First-principles data

When MgAg2SiTe4 (space group I-4, tetragonal) is calculated with DD-RSH-CAM with spin-orbit coupling, the calculated band gap E_g is 1.85 eV.
We ran r2SCAN on rock-salt TiC (space group Fm-3m) and found that its rms electron velocity at the Fermi level is 6.78 10⁵ m/s, its plasma frequency along the a axis is 3.83 eV, its unscreened plasma frequency along b is 3.83 eV and its c-axis plasma frequency is 3.83 eV.
We ran r2SCAN on Gd2ZnTiO6 (space group P21/c) and found that its min ω_opt(Γ) is 79 cm⁻¹.
When MoLa6O12 (space group R-3, rhombohedral) is calculated with r2SCAN+rVV10, the maximum M_2 (longitudinal acoustic mode) is 2.84 10⁻¹⁵ s³/kg, the highest value of the Brillouin figure n⁷p²/(ρv) is 112.6 10⁻⁹ m² s/kg, the mean refractive index change per unit pressure is 2.77 10⁻³ per GPa and the maximum stress-optic constant C is 7.26 per TPa.
We ran r2SCAN on Pt8Fe (space group I4/mmm, tetragonal) and found that its lowest Drude plasma frequency in any crystal direction is 6.19 eV, its largest principal plasma frequency is 6.59 eV, its plasma frequency along the a axis is 6.19 eV, its unscreened plasma frequency along b is 6.19 eV, its c-axis plasma frequency is 6.59 eV and its rms electron velocity at the Fermi level is 5.26 10⁵ m/s.
When MoSr3O6 (space group R-3, rhombohedral) is calculated with HSE06, the calculated band gap E_g is 3.92 eV.
We ran r2SCAN+rVV10 on GaIn2Cu3Se6 (space group C2, monoclinic) and found that its atomic volume is 23.3 Å³ per atom.
We ran HISS on chalcopyrite copper aluminum telluride and found that its calculated E_g (HISS) is 2.56 eV and its calculated smallest vertical gap relative to the band gap E_g, both from HISS is 0.01 eV. As measured, it has a band gap of 2.06 eV (chalcopyrite, 300 K).